DFT results

rev-vdW-DF2 gives *Mo(CH3) → *Mo + *CH3 on Mo(321) (remark: this method puts whole depositions too far uphill) a reaction energy for separately adsorbed reactants and products of -0.16 eV.